Computed values

According to r²SCAN+rVV10, a 4-layer stack of H-MoTe2 in AbA BaB AbA BaB stacking (sites lettered from the bottom, anions in capitals) (remark: not checked against measurements) has a layer-resolved CBM weight (layer 1, numbered bottom to top) of 14 %, a layer-resolved CBM weight (layer 2, numbered bottom to top) of 36 %, a layer-resolved CBM weight (layer 3, numbered bottom to top) of 36 % and a layer-resolved CBM weight (layer 4, numbered bottom to top) of 14 %. At the r²SCAN+rVV10 level, a 4-layer stack of InSe in AbbA BaaB AccA CaaC stacking (sites lettered from the bottom, anions in capitals) (remark: not checked against measurements) shows a layer-resolved CBM weight (layer 1, numbered bottom to top) of 19 %, a layer-resolved CBM weight (layer 2, numbered bottom to top) of 30 %, a layer-resolved CBM weight (layer 3, numbered bottom to top) of 31 % and a layer-resolved CBM weight (layer 4, numbered bottom to top) of 20 %. At the r²SCAN+rVV10 level, a 4-layer WSe₂ slab with the stacking sequence AbA-BaB-AbA-BaB (sites lettered from the bottom, anions in capitals) (remark: not checked against measurements) shows a layer-resolved CBM weight (layer 1, numbered bottom to top) of 14 %, a layer-resolved CBM weight (layer 2, numbered bottom to top) of 36 %, a layer-resolved CBM weight (layer 3, numbered bottom to top) of 36 % and a layer-resolved CBM weight (layer 4, numbered bottom to top) of 14 %. At the HSE06 on r²SCAN+rVV10 geometries level, a 4-layer stack of MoSe2 in AbA CaC AbA BcB stacking (sites lettered from the bottom, anions in capitals) (remark: not checked against measurements) shows a layer-resolved CBM weight (layer 1, numbered bottom to top) of 16 %, a layer-resolved CBM weight (layer 2, numbered bottom to top) of 45 %, a layer-resolved CBM weight (layer 3, numbered bottom to top) of 31 % and a layer-resolved CBM weight (layer 4, numbered bottom to top) of 8 %. According to r²SCAN+rVV10, the AbA/CaC/AcA/CaC polytype of 4-layer MoS₂ (sites lettered from the bottom, anions in capitals) (remark: not checked against measurements) has a layer-resolved CBM weight (layer 1, numbered bottom to top) of 8 %, a layer-resolved CBM weight (layer 2, numbered bottom to top) of 33 %, a layer-resolved CBM weight (layer 3, numbered bottom to top) of 42 % and a layer-resolved CBM weight (layer 4, numbered bottom to top) of 17 %. At the HSE06 on r²SCAN+rVV10 geometries level, a 4-layer stack of GaSe in AbbA BccB CaaC AbbA stacking (sites lettered from the bottom, anions in capitals) (remark: not checked against measurements) shows a layer-resolved CBM weight (layer 1, numbered bottom to top) of 22 %, a layer-resolved CBM weight (layer 2, numbered bottom to top) of 33 %, a layer-resolved CBM weight (layer 3, numbered bottom to top) of 29 % and a layer-resolved CBM weight (layer 4, numbered bottom to top) of 16 %. According to r²SCAN+rVV10, a 4-layer WS₂ slab with the stacking sequence AbA-BaB-AbA-BaB (sites lettered from the bottom, anions in capitals) (remark: not checked against measurements) has a layer-resolved CBM weight (layer 1, numbered bottom to top) of 14 %, a layer-resolved CBM weight (layer 2, numbered bottom to top) of 36 %, a layer-resolved CBM weight (layer 3, numbered bottom to top) of 36 % and a layer-resolved CBM weight (layer 4, numbered bottom to top) of 14 %. According to r²SCAN+rVV10, a 4-layer stack of WSi2N4 in AbBcBbA BcCaCcB AbBcBbA BcCaCcB stacking (sites lettered from the bottom, anions in capitals) (remark: not checked against measurements) has a layer-resolved CBM weight (layer 1, numbered bottom to top) of 0.00 %, a layer-resolved CBM weight (layer 2, numbered bottom to top) of 100 %, a layer-resolved CBM weight (layer 3, numbered bottom to top) of 0.00 % and a layer-resolved CBM weight (layer 4, numbered bottom to top) of 0.00 %. According to HSE06 on r²SCAN+rVV10 geometries, a 4-layer stack of BN in Ab Bc Ab Ba stacking (sites lettered from the bottom, anions in capitals) (remark: not checked against measurements) has a layer-resolved CBM weight (layer 1, numbered bottom to top) of 8 %, a layer-resolved CBM weight (layer 2, numbered bottom to top) of 44 %, a layer-resolved CBM weight (layer 3, numbered bottom to top) of 35 % and a layer-resolved CBM weight (layer 4, numbered bottom to top) of 13 %. According to rev-vdW-DF2 with spin-orbit coupling, a 4-layer stack of GaS in AbbA BccB CaaC AbbA stacking (sites lettered from the bottom, anions in capitals) (remark: not checked against measurements) has a layer-resolved CBM weight (layer 1, numbered bottom to top) of 23 %, a layer-resolved CBM weight (layer 2, numbered bottom to top) of 33 %, a layer-resolved CBM weight (layer 3, numbered bottom to top) of 28 % and a layer-resolved CBM weight (layer 4, numbered bottom to top) of 16 %.